First-principles data

monoclinic C4Mo3Nb5 (space group Cm, No. 8) was studied in HSE06, where its formation energy equals -0.48 eV per atom. Within revM11, Mg2CdO3 (space group P-3m1) (+0.8% biaxial strain in the (10-10) plane) is found to have a theoretical smallest direct gap of 9.553 eV. orthorhombic As4B4GaSb (space group Imm2, No. 44) was studied in PET-MAD-S 1.6 (machine-learned potential), where its incompressibility equals 109 GPa. Within PBEsol, rutile VO2 (space group P42/mnm) is found to have a density of electronic states g(E) within roughly 0.2 eV on either side of the Fermi level of 0.507 states/eV per atom, a spin polarisation near the Fermi level of 82.70 % and a maximum local spin moment of 0.801 μ_B.